non-crystalline HfO$_2$ with 6.7 surface OH groups per square nanometer, reaction O-H* + Si2H6 → O-SiH3* + SiH4, 1.19 nm² periodic slab, gas held at 10 Pa; transition-state theory on rev-vdW-DF2//r2SCAN+rVV10 (remark: this method missed its lab check on sticking probabilities; one patch of a glass that a learned potential made; with estimated vibrations); log10(r$_{net}$ / s⁻¹) per site at 150 °C, competing reactions neglected -6.3; log10(r$_{net}$ / s⁻¹) per site at 250 °C, competing reactions neglected -5.2; log10(r$_{net}$ / s⁻¹) per site at 350 °C, competing reactions neglected -4.4; log10(r$_{net}$ / s⁻¹) per site at 450 °C, competing reactions neglected -3.8